Calculated properties

| compound | symmetry | case | functional | remark | result |
|---|---|---|---|---|---|
| In3AlN2As2 | Pm | neutral As-on-In antisite (site 2 of 6), 32-atom cell | r²SCAN+SOC | - | density of states within about 0.4 eV of the Fermi level 0.068 states/eV per atom |
| Fe₂Pt₅Ni₅ | C2/m, no. 12 | point defect v_Pt⁰ (next to 2 Fe, 7 Ni and 3 Pt), 36-atom cell | DFT-r2SCAN | - | density of states within about 0.4 eV of the Fermi level 0.806 states/eV per atom; spin polarisation near the Fermi level -58.32 %; net spin moment of the cell 36.51 μB; largest spin moment on one atom 3.375 μB |
| NbW2Mo5 | I4/mmm | - | DFT-r2SCAN | - | density of states within about 0.4 eV of the Fermi level 0.460 states/eV per atom |
| Mn₆Ge₂P | P6̄2m, no. 189 | point defect v_Ge⁰, 27-atom cell | DFT-r2SCAN | - | density of states within about 0.4 eV of the Fermi level 0.395 states/eV per atom; spin polarisation near the Fermi level -43.98 %; net spin moment of the cell 56.32 μB; largest spin moment on one atom 3.549 μB |
| NbPdGe | P-62m | neutral Nb-on-Ge antisite (next to 3 Nb and 6 Pd), 27-atom cell | DFT (LDA) | doubtful: the average over energy may be far from the value at the Fermi level itself, and can even change the other way | density of states within about 0.4 eV of the Fermi level 0.765 states/eV per atom |
| NbPd₅Zn | P4/mmm, no. 123 | point defect Pd_Zn⁰, 28-atom cell | DFT-r2SCAN | - | density of states within about 0.4 eV of the Fermi level 0.462 states/eV per atom |
| Mg4In4Sn | I4/mmm | neutral In-on-Mg antisite, 27-atom cell | DFT-HSE06 | - | density of states within about 0.4 eV of the Fermi level 0.356 states/eV per atom |
| NbPt₃Ni₈ | P3m1, no. 156 | - | DFT-r2SCAN | - | density of states within about 0.4 eV of the Fermi level 1.003 states/eV per atom; spin polarisation near the Fermi level -45.11 %; largest spin moment on one atom 0.785 μB |